With r²SCAN, we obtain for Cu2IrSc6 (#71) an unscreened plasma energy of the conduction electrons of 1.79 eV, a smallest eigenvalue of the unscreened plasma frequency tensor of 1.49 eV, a lowest plasmon energy of 12.75 eV, a negative of the ratio of the real to the imaginary part of the permittivity at 633 nm of 0.06, a solar absorptivity of the opaque material of 44 % and a VLT (10 nm film) of 26 %. Calculations on Tl3Mn2GeCl9 (P-3m1) with r2SCAN+U+rVV10 yield a mean net atomic charge of Tl from Bader analysis of 0.81 e, a mean net atomic charge of Mn from Bader analysis of 1.46 e, a mean net atomic charge of Ge from Bader analysis of 1.22 e and a mean net atomic charge of Cl from Bader analysis of -0.73 e. Calculations on Al2Co2IrMn2Ni (#115) with r²SCAN yield an unscreened plasma energy of the conduction electrons of 3.45 eV, a smallest eigenvalue of the unscreened plasma frequency tensor of 3.18 eV, a lowest plasmon energy of 18.20 eV, a solar absorptivity of the opaque material of 50 %, a VLT (10 nm film) of 22 % and a spectral width of the hyperbolic regime of 0.00 eV. Calculations on MnNa2Np2S6 (#12) with HSE yield a calculated band gap Eg of 2.06 eV. Calculations on half-Heusler MnPtSn with r²SCAN yield a logarithmic volume derivative of the magnetic moment of 0.35 and a B of 114 GPa. With r²SCAN, we obtain for Sc5Sn6Zr5 (#38) a calculated band gap including spin-orbit coupling of 0.00 eV. With r2SCAN+U+rVV10, we obtain for Cl5CoPbRb (#15) an E above hull of 69 meV/atom, a density of 3.53 g cm⁻³ and a heat of formation with spin-orbit effects included of -1.394 eV per atom. With r²SCAN, we obtain for Fe3Si2W (#123) a Fe–Si nearest-neighbor distance of 2.35 Å and a W–Fe nearest-neighbor distance of 2.62 Å.